Calculated properties

Compound & Space group & Functional & V/N [Å³/atom] \\
\hline
Pb$_{3}$SnCd$_{2}$S$_{6}$ & #164 & DFT (PBEsol) & 23.3 \\
Ru$_{8}$Ag & #139 & MACE-MPA-0 (machine-learned potential) & 14.3 \\